crystal  symmetry  system  functional  remark  result
Cu₂InSeS₂  Cc  (010)-oriented surface, 5.8 Å film  DFT (PBEsol)  -  electronic density of states near the Fermi level (within about 0.2 eV) 0.817 states/eV per atom
InGa₃Al₂N₆  P31m  -  DFT (PBEsol)  -  directional harmonic mean hole mass ⟨1/m_h*⟩⁻¹ 0.492 m₀; isotropic shear modulus μ (Hill approximation) 99.67 GPa; Hill Young's modulus E_H 253.0 GPa; elastic tensor component C11 328.6 GPa; elastic tensor component C12 125.5 GPa
Ga₂In₆Sb₅PAs₂  Cm  -  MACE-MPA-0+D3(BJ) (machine-learned potential)  -  ΔH_f -0.09 eV atom⁻¹
HfGeO4  P4/nbm  -  r2SCAN meta-GGA  -  crystal density 8.625 g/cm^3; average nearest-neighbor distance 1.853 angstrom; cell parameter a 5.088 angstrom; lattice constant c 4.688 angstrom; average bond length from Ge to its 6 closest atoms 2.046 angstrom; average bond length from Hf to its 6 closest atoms 2.186 angstrom
Zr₆PS₉Te₂  -  2D sheet, far pair  DFT (PBEsol)  doubtful  CBM depth below vacuum 5.06 eV
BaZn₆Si₂  P4/mmm  Hg_Zn center (12-fold site), 1 in 24  DFT (PBEsol)  doubtful  electronic density of states near the Fermi level (within about 0.4 eV) 0.270 states/eV per atom
USeTe  Pnma  -  HSE06 hybrid DFT  -  calculated energy gap 0.00 eV
CdZn₂Se₂Te  P3m1  (11-20)-oriented surface, 8.4 Å film  r²SCAN+rVV10  -  surface energy γ 0.43 J/m^2
Bi₂Si₃O₉  P6₃/m  -  HSE06 hybrid DFT  -  calculated largest spacing between adjacent energy levels near the Fermi level 5.041 eV; calculated occupied-unoccupied gap 5.041 eV
Au₂Al  -  (110) surface slab, about 8 Å thick, with In for the outermost Al  DFT-LDA  -  work function 4.46 eV
Cs₃Cl₂Br  P-3m1  Se_Br center, 1 in 4  HSE06 hybrid DFT  -  calculated largest spacing between adjacent energy levels near the Fermi level 2.918 eV; calculated occupied-unoccupied gap 1.339 eV; net μ_spin per cell 1 μB; highest spin magnetic moment among all atomic sites 0.516 μB
Ba₂Rh₃PdSb₄  C222  Cd_Sb center (site 2 of 3), 1 in 12  AM05  -  electronic density of states near the Fermi level (within about 0.4 eV) 0.668 states/eV per atom